DFT results

trigonal NbLiO3, substitutional rhenium on the lithium site by r2SCAN with HSE06 band edges (remark: spin-orbit coupling matters here, and is left out; less sure for a partly filled d or f shell; the host's gap is unsure) → (+3/+2) triple donor level above the valence band 3.49 eV, (+3/+2) triple donor level below the conduction band 1.54 eV, (+2/0) transition level above the valence band 3.71 eV, (+2/0) transition level below the conduction band 1.32 eV
the gas-phase protolysis IrCl3 + H2O2 → Ir(OOH)Cl2 + HCl by ωB97M-V//ωB97X-D3(BJ) (remark: this method missed its lab check on activation energies; the saddle lies below the separated products; strong spin-orbit coupling is left out) → activation enthalpy at 298 K relative to the separated reactants on the triplet surface -28.6 kJ/mol